Calculated properties

NaZnAs [P4/nmm] by SevenNet-l3i5 (machine-learned potential) -> volume 20.9 A^3/atom
W₂CoNi [No. 225], at 6 GPa by PET-OMat-S (machine-learned potential) -> volume 13.1 A^3/atom
3C-SiC [F-43m] by PBEsol (remark: doubtful: it includes the strain energy of another functional's geometry) -> formation energy from the elements -0.27 eV per atom; vs observed: formation enthalpy = -66.9 kJ/mol (3C, 300 K)
Hf₂N (dihafnium nitride) [No. 136] by PBEsol -> density 13.61 g/cm³, mean distance to the closest neighbouring atom 2.213 Å, a-axis length 5.295 Å, lattice constant c 3.228 Å, Hf-site bond length averaged over the 3 nearest neighbours 2.221 Å